First-principles data

Compound	Symmetry	Functional	Result
tetragonal Co2Si2Zr	No. 139	GGA-PBEsol	average DOS within approximately ±0.4 eV of the Fermi level 0.570 states/eV per atom
Zr3S2Se2Te2	P-3m1	BEEF-vdW	calculated band-gap energy 0.00 eV